Simulation summary

Compound & Space group & System & Theory & Result & experimental value \\
\hline
3C-silicon carbide & F-43m & +3.6% shear strain between [001] and [110] & PBEsol & harmonic average of the effective mass of holes over crystal directions 0.516 m0; strain energy 10.21 meV/atom; shear stress τ 8.775 GPa & unstrained SiC (3C, F-43m): hole mass = 0.45 m_e \\
Mg2Pb3S4Se & Imm2 & +1% biaxial strain in the (001) plane & PBEsol & maximum first-shell bond length around lead 3.151 angstrom; ε⊥ (normal to the (001) plane) -0.679 % & - \\
IrPdGe & P4/nmm & - & PET-OMAD-S (machine-learned potential) & lowest zone-center optical phonon frequency (negative if imaginary) 32.93 cm-1 & - \\
Pb5SnS4Se2 & C2/m & +1.5% uniaxial strain along [010] & PBE & lattice constant a 22.16 angstrom; lattice parameter b 4.346 angstrom; unit-cell parameter c 7.390 angstrom; ρ 7.150 g/cc; ⟨dNN⟩ 3.002 angstrom; shortest center-to-vertex distance in the Pb coordination polyhedron 2.995 angstrom & - \\